r²SCAN predicts that LiNbO3 in R3c (LiNbO3-type structure, in biaxial tension in (0001), equal strains in the plane, free along its normal) has a distance between the Li-O neighbours that the load stretches most (at 0% biaxial strain) of 2.049 Å, a distance between the Li-O neighbours that the load stretches most (at 0.8% biaxial strain) of 2.074 Å, a distance between the Li-O neighbours that the load stretches most (at 2% biaxial strain) of 2.116 Å and a distance between the Li-O neighbours that the load stretches most (at 4% biaxial strain) of 2.197 Å. r²SCAN gives LiTaO3 in R3c (LiNbO3-type crystal, [-1100] shear loading on (0001), cell otherwise free to relax) a distance between the Li-O neighbours that the load stretches most (at 0% shear strain) of 2.034 Å, a distance between the Li-O neighbours that the load stretches most (at 1.4% shear strain) of 2.048 Å, a distance between the Li-O neighbours that the load stretches most (at 3.5% shear strain) of 2.072 Å, a distance between the Li-O neighbours that the load stretches most (at 7% shear strain) of 2.122 Å, a distance between the Li-O neighbours that the load stretches most (at 10.5% shear strain) of 2.190 Å and a distance between the Li-O neighbours that the load stretches most (at 14% shear strain) of 2.279 Å.